orthorhombic YCrFeCoC in Pmmm, no. 47 was studied in PET-OMat-S (machine-learned potential), where its min. optical phonon freq. at Γ (imag. as negative) equals 115.0 cm-1.

Ir2As5O12 in C2/m was studied in PBEsol, where its net magnetic moment μ equals 0.03 Bohr magnetons per atom.